Computed values

Crystal, Space group, Case, Theory, Remark, Result
wurtzite GaN with In on 16.7% of the cation sites, -, "(0001) film at -2% biaxial strain, one quasi-random Ga40In8N48 cell", HSE06 on r²SCAN+rVV10 geometries, this method missed its lab check, calculated band gap (counting any defect levels) 2.7 eV
gas-phase reaction [RhCl(cod)]2 → 2 RhCl(cod), -, "cod: 1,5-cyclooctadiene", ωB97M(2)//PBE0-D3(BJ), not checked against measurements, enthalpy change of dissociation at 298 K 258.4 kJ/mol
gas-phase dissociation SiCl2(NEt2)⁻ → SiCl2 + NEt2⁻, -, -, ωB97M-V//ωB97X-D3(BJ), not checked against measurements, E_diss at 0 K 3.82 eV
"ZnO:Be (33.3 cat%), layered hexagonal structure with the layers fixed flat", -, "stress-free, one quasi-random Zn32Be16O48 cell", r²SCAN+rVV10, not checked against measurements, cell length a 3.148 Å; lattice constant c 4.685 Å
amorphous SiO2 with 4.1 OH per nm², -, "reaction O-H* + Ru(EtCp)2 → O-Ru(EtCp)* + EtCpH (Ru(EtCp)2 = bis(ethylcyclopentadienyl)ruthenium) at a full inhibitor layer of trimethoxy(propyl)silane (bound by Si(nPr)(OMe)3 + H* → SiC5H13O2* + CH4O; 2.8 per nm²), 1.45 nm² cell, gas at 10 Pa", transition-state theory on HSE06-D3(BJ)//r²SCAN+rVV10, "not checked against measurements; from a constrained structure, not a true saddle; one patch of a glass that a learned potential made; the final products' energy is unknown; the slab has a lower form; with estimated vibrations", "lg(r_net / s⁻¹) per site, competing pathways excluded, T = 150 °C -80.8; lg(r_net / s⁻¹) per site, competing pathways excluded, T = 250 °C -66.0; lg(r_net / s⁻¹) per site, competing pathways excluded, T = 350 °C -55.9"
"a free-standing (110) film of 7 cation layers cut from cubic (fluorite, Fm-3m) CeO2", -, bare, PBEsol on r²SCAN+rVV10 geometries, not checked against measurements, "E_surf (mean of both faces) 1.2 J/m2; energy relative to the bulk cubic (fluorite, Fm-3m) phase 430.6 meV per cation; magnitude of the vacuum potential step across the slab 0.00 eV"
gaseous SeCl(NEtMe), -, name: chloro(ethylmethylamido)selenium, ωB97M-V//ωB97X-D3(BJ), -, weight of Cl-centered 3p orbitals in the fragmented anion's excess-electron orbital 80 %; weight of N-centered 2p orbitals in the fragmented anion's excess-electron orbital 8 %; weight of Se-centered 4p orbitals in the fragmented anion's excess-electron orbital 5 %; weight of C-centered 2p orbitals in the fragmented anion's excess-electron orbital 4 %; ⟨r²⟩^(1/2) of the extra electron's orbital in the dissociated anion 2.2 Å
gas-phase dissociative attachment (e + Al(O2CH)2 → O2CH⁻ + Al(O2CH)), -, -, ωB97M-V//ωB97X-D3(BJ), not checked against measurements, thermochemical onset at 0 K 0.21 eV
reaction Ti(CH3CH(CH3)O)2N* + H* → Ti(CH3CH(CH3)O)N* + CH3CH(CH3)OH* on N/Ti-terminated TiN(100), -, -, harmonic transition-state theory on rev-vdW-DF2, "this method missed its lab check on barriers; the saddle is only one stage's, and another may be higher; DFT didn't follow the whole path", "log10(kf/s⁻¹) at 200 °C, per site at unit coverages -8.3; log10(kf/s⁻¹) at 300 °C, per site at unit coverages -4.6; log10(kf/s⁻¹) at 400 °C, per site at unit coverages -2.0"
HfO2 (hafnium dioxide), P21/c, "baddeleyite structure, axes a < b < c, β = 100°, in compression along [010], other stresses relaxed", r2SCAN, -, lateral strain ε_lat parallel to [100] at 0.8% axial shortening 0.4 %; lateral strain ε_lat parallel to [100] at 2% axial shortening 0.8 %; lateral strain ε_lat parallel to [100] at 4% axial shortening 1.5 %; lateral strain ε_lat parallel to [100] at 6% axial shortening 2.1 %; lateral strain ε_lat parallel to [100] at 8% axial shortening 2.7 %; lateral strain ε_lat parallel to [100] at 9% axial shortening 3.0 %
the asymmetric 52.2° grain boundary (3 -4 0)/(2 -11 10) (Σ75) in fluorite CoSi2, -, -, r2SCAN, -, "area-normalised excess volume 0.14 Å; min. Si-Si interatomic distance, d_min 2.30 Å; shortest silicon-cobalt distance 2.17 Å; min. Co-Co interatomic distance, d_min 2.44 Å"
LaOs2Si2, I4/mmm, r2SCAN structure, LAK, -, "ρλ along the a axis at constant λ 22.4 ×10⁻¹⁶ Ω m²; ρ₀λ product along c (constant mean free path approximation) 10.1 ×10⁻¹⁶ Ω m²; ρλ product (constant mean free path, from the direction-averaged conductivity) 15.9 ×10⁻¹⁶ Ω m²"